Computed values

Formula, Symmetry, Method, Result
Ca3Sn2 intermetallic, P43212, r²SCAN, hole effective mass in the ab plane 0.79 m_e; hole mass parallel to the c-axis 0.82 m_e
rubidium gold iodide Rb5Au2I, I4/mcm, r²SCAN, electron population outside the atomic regions per formula unit 0.16
Y4Ni2Ga5 intermetallic, P2/m, r²SCAN, average Y Bader charge 1.57 e; average Ni Bader charge -1.14 e; average Ga Bader charge -0.80 e
ZnV2O(PO4)2, Pnma, HSE, calculated direct gap E_g^dir 2.56 eV